{"formula": "N in-diffusion saddle point at the (10-10)-oriented Ru surface", "case": "N coverage 4.3 nm⁻² (3 per cell), least strongly bound atom between its lowest-energy surface and subsurface (depth ≤ 2.15 Å) sites, others stay on the surface", "xc": "rev-vdW-DF2", "ν⊥(N) (lower of two modes perpendicular to the path, fixed host) [cm⁻¹]": 556, "upper transverse-mode frequency of nitrogen in the rigid-lattice approximation [cm⁻¹]": 796}
{"formula": "transition state for diffusion of N into the Al-terminated γ-TiAl(110) surface", "case": "indices of the four-atom cell, the most weakly bound atom of an adsorbed layer of 4.4 N atoms/nm² (3 per cell), with the others left on the surface, between its most stable site up to 2.15 Å deep and that 2.15 to 5 Å deep", "xc": "rev-vdW-DF2", "ν⊥(N) (lower of two modes perpendicular to the path, fixed host) [cm⁻¹]": 493, "upper transverse-mode frequency of nitrogen in the rigid-lattice approximation [cm⁻¹]": 563}
{"formula": "subsurface interstitial N under the Si-terminated TaSi2(10-12) surface", "case": "the most weakly bound atom of an adsorbed layer of 4.9 N atoms/nm² (5 per cell), with the others left on the surface, most stable site 2.15 to 4.3 Å deep", "xc": "rev-vdW-DF2", "lowest of three vibrational eigenfrequencies with only the N atom free to move [cm⁻¹]": 336, "intermediate frequency among the three frozen-host vibrational modes of the nitrogen atom [cm⁻¹]": 637, "highest of the three vibrational frequencies of N (host atoms fixed) [cm⁻¹]": 791}
{"formula": "an extra N atom in amorphous W64B20N16", "case": "in one cell, at the most stable site, with nearby atoms W 2.07, W 2.08, W 2.13, W 2.25, W 2.32 Å away", "xc": "DFT (r2SCAN)", "remark": "a most stable site has a host atom moved to another place, and a lower one may have been missed; a learned potential made the glass", "vibration frequency of the softest of the three nitrogen modes in a static host [cm⁻¹]": 386, "partial-Hessian vibrational frequency (only the N atom displaced, middle of three modes) [cm⁻¹]": 501, "highest of the three N vibrational frequencies with host atoms fixed [cm⁻¹]": 542}
{"formula": "added nitrogen atom in amorphous Ta50C25N25", "case": "one simulation cell, preferred (lowest-energy) site, with Ta at 2.10, 2.14, 2.15, 2.19, 2.25 Å", "xc": "DFT (r2SCAN)", "remark": "a learned potential made the glass", "vibration frequency of the softest of the three nitrogen modes in a static host [cm⁻¹]": 467, "partial-Hessian vibrational frequency (only the N atom displaced, middle of three modes) [cm⁻¹]": 588, "highest of the three N vibrational frequencies with host atoms fixed [cm⁻¹]": 645}
{"formula": "Si-terminated NiSi2(111) with subsurface interstitial N", "case": "most favorable subsurface site in the top 2.58 Å for the most weakly adsorbed atom at a coverage of 5.9 N atoms per nm² (3 per supercell), the rest left on the surface", "xc": "rev-vdW-DF2", "remark": "the layer reconstructs the surface, and other reconstructions may be lower", "lowest of three vibrational eigenfrequencies with only the N atom free to move [cm⁻¹]": 388, "intermediate frequency among the three frozen-host vibrational modes of the nitrogen atom [cm⁻¹]": 625, "highest of the three vibrational frequencies of N (host atoms fixed) [cm⁻¹]": 688}